Within GGA-PBEsol, the (11-20) surface plane of trigonal RhNi2Te6 [#162] (d_slab = 6.7 Å) is found to have a surface energy per unit area of 0.68 J/m². The (100) surface plane of tetragonal TiNi8 [#139] (d_slab = 3.7 Å) was studied in PBEsol+SOC (remark: doubtful: it includes the strain energy of another functional's geometry), where its surface energy per unit area equals 2.77 J/m². The (100) surface of CaMnRuGe2 [I-4m2] (6.0 Å film) was studied in GGA-PBEsol, where its surface energy per unit area equals 1.67 J/m². Within r²SCAN+D4, the (100) surface plane of orthorhombic MgZn2S2Te [#44] (d_slab = 4.0 Å) is found to have a surface energy per unit area of 0.41 J/m². Within BEEF-vdW, the (001) surface plane of tetragonal YNbSi [#139] (d_slab = 15.5 Å) (remark: doubtful: it includes the strain energy of another functional's geometry) is found to have a surface energy per unit area of 0.92 J/m². The (110) surface plane of tetragonal RuRh4Al5 [#123] (d_slab = 6.3 Å) was studied in PET-MAD-S 1.6 (machine-learned potential), where its surface energy per unit area equals 2.24 J/m². Within MS-B86bl, the (001) surface plane of orthorhombic Ag2ZnF5 [#63] (d_slab = 15.9 Å) (remark: doubtful: it includes the strain energy of another functional's geometry) is found to have a surface energy per unit area of 0.13 J/m². Within optB86b-vdW, the (110) surface plane of tetragonal AuAgIn [#107] (d_slab = 15.2 Å) (remark: doubtful: it includes the strain energy of another functional's geometry) is found to have a surface energy per unit area of 0.66 J/m². The (100) surface plane of tetragonal Sc4TiN4 [#87] (d_slab = 3.5 Å) was studied in WC (remark: doubtful: it includes the strain energy of another functional's geometry), where its surface energy per unit area equals 2.08 J/m². The (100) surface plane of beta-PbO2 [#136] (d_slab = 5.0 Å) was studied in N12, where its surface energy per unit area equals 0.74 J/m². The (110) surface plane of C54-TiSi2 (d_slab = 8.2 Å) was studied in r²SCAN+D3(BJ), where its surface energy per unit area equals 2.75 J/m². Within r²SCAN, the (100) surface plane of tetragonal NbNi8 [#139] (d_slab = 15.0 Å) (remark: doubtful) is found to have a surface energy per unit area of 2.51 J/m². Within HSE, the (100) surface plane of orthorhombic EuFeO3 [#62] (d_slab = 10.7 Å) (remark: not the ground state; doubtful: it includes the strain energy of another functional's geometry) is found to have a surface energy per unit area of 0.78 J/m². Within GGA-PBEsol, the (001) surface plane of monoclinic ZrTa5Ru6 [#10] (d_slab = 13.6 Å) is found to have a surface energy per unit area of 2.44 J/m². The (110) surface plane of cubic TaPtCuZn [#216] (d_slab = 8.7 Å) was studied in r²SCAN+D3(BJ)-ATM+SOC (remark: doubtful: it includes the strain energy of another functional's geometry), where its surface energy per unit area equals 2.27 J/m². Within HSEsol, the (010) surface of PbSn5Te6 [C2/m] (20.1 Å film) (remark: doubtful: it includes the strain energy of another functional's geometry) is found to have a surface energy per unit area of 0.36 J/m².